Calculations on an O atom (neighbours Ga at 1.83 Å (which has 4 O), Zn at 2.07 Å (4 O), In at 2.19 Å (5 O), In at 2.40 Å (6 O)) in amorphous InGaZnO4 (cooled at 270 K/ps) (defect-free, quenched sample 2, rearranged to a lower form, 1 eV broadening, energy scale calibrated to ZnO's measured peak) with r2SCAN with a full core hole (remark: such values missed their lab check; a learned potential made the glass) yield a leading-edge position of the O K-edge XAS at σ_abs = 0.25 Mb of 532.05 eV, an O K-edge absorption centroid position in the 528–548 eV window of 538.49 eV, an O K-edge NEXAFS peak position (1st of 3) of 533.9 eV, an O K-edge photoabsorption peak location (no. 2 of 3) of 537.9 eV and an energy of the 3rd of 3 peaks in the O K-edge XAS spectrum of 544.3 eV.